Calculated properties

Within r²SCAN+rVV10 with HSE06 band edges, the V_H defect in orthorhombic KF·2H2O [Pmc21] (site multiplicity 2, Wyckoff letter b, coordinates 0.5, 0.27, 0.71) is found to have a unpaired electrons (charge 0) of 1 and a unpaired electrons (charge -1) of 0.00. The N_O defect in orthorhombic AlInO4Zn [Cmcm] (8g (0.24, 0.51, 0.25)) was studied in r²SCAN with HSE06 band edges, where its emission width at 300 K (electron capture at charge 0) equals 0.62 eV. normal spinel Mg2O4Ti(111) surface (outermost layer a half layer of Mg, subsurface 4 O, from the bulk band edges) was studied in HSE06, where its ionization potential equals 5.91 eV. orthorhombic BiSbSe3(102) surface [Pnma] (outermost layer Se, subsurface Bi, from the bulk band edges) was studied in HSE06, where its ionization potential equals 5.50 eV. A random mixed crystal of CuBSe1.781S0.219 [I-42d] was studied in r2SCAN, where its formation energy equals -0.21 eV per atom. B2 HfRu(110) surface [Pm-3m] (outermost layer HfRu, subsurface HfRu) was studied in r2SCAN, where its tensile surface stress averaged over directions equals 3.1 N/m. Within HSE06, the (O_N + S_N) complex in wurtzite AlN [P63mc] is found to have a net spin moment (charge +2) of 0 μB and a net spin moment (charge 0) of 0 μB. triclinic Ni9O10Zn(101) surface [P-1] (outermost layer 2 O (out of Ni2O2), subsurface 2 Ni (out of Ni2O2), Ni2O2 and ZnNiO2) was studied in r²SCAN+U, where its moment within spheres of topmost atoms (Ni) equals 1.60 μB.